Calculated properties

r²SCAN predicts that a small hole polaron in Ba2LaNbO6 in #12 has a self-trapping energy of 0.68 eV, an energy level above the valence band maximum of 2.08 eV and a lattice distortion energy of 1.40 eV.
r2SCAN+rVV10 predicts that the (100) surface of C5H9Cl5MoNO2 in P21 (ending in H over H, half a plane of H, 2 C, half a plane of H, OH and Cl, from the bulk band edges) has a conduction band minimum below the vacuum level of 3.68 eV.
r2SCAN+U gives the (10-17) surface of MgMnGa2O6 in R3 (ending in O over Ga (out of MgGa), O and GaO, from the bulk band edges) an E_vac − E_VBM of 8.02 eV.
r²SCAN gives the (110) surface plane of ordered Ag2Te0.5S2.5 in #87 (Ag-terminated, with S, S, Ag and TeS beneath) a work function φ of 5.16 eV.